DFT results

1. L12 TaCo3 [Pm-3m], pressurized to 5 GPa: MACE-MPA-0 (machine-learned potential) ΔH relative to R-3m -5.21 meV atom⁻¹
2. HfTiSe4 [Cmmm], pressurized to 6 GPa: LDA (remark: doubtful: it includes the strain energy of another functional's geometry) ΔH relative to R-3m -35.78 meV atom⁻¹
3. SnZnO2 [Cm], pressurized to 12 GPa: PET-OMat-S (machine-learned potential) ΔH relative to R-3m -145.2 meV atom⁻¹
4. Sb2Te3 [C2/c], at 2 GPa: PET-OMat-S (machine-learned potential) (remark: doubtful: it includes the strain energy of another functional's geometry) ΔH relative to R-3m 120.6 meV atom⁻¹
5. GaAlN2 [P3m1], pressurized to 12 GPa: PET-OMAD-S (machine-learned potential) ΔH relative to R-3m -134.5 meV atom⁻¹